{"compound": "TiSn₃SSe₇", "space_group": "P3m1, no. 156", "method": "mBEEF", "me* [m0]": 0.84}